Simulation summary

Task: estimate the DFT (r2SCAN) result for tetragonal Hf₂Pd (I4/mmm) (biaxially strained by -0.5% in the (001) plane) (remark: without LO-TO splitting).
Answer: highest phonon wavenumber at q = 0 (without LO–TO splitting) 173 cm-1